Simulation summary

## amorphous InGaZnO4 generated with a cooling rate of 270 K/ps, O atom (bonded to 1 In, 1 Ga and 2 Zn; 2.78 Å from the defect) at an O vacancy (charge 0; the missing O was bonded to 1 In and 2 Ga; nearest metals Ga at 1.7 Å, In at 2.0 Å, Ga at 2.1 Å, Ga at 3.0 Å and Zn at 3.3 Å)
LAK on r²SCAN geometries results
remark: such values missed their lab check; a learned potential made the glass
quadrupole coupling C_Q of ¹⁷O: 1.76 MHz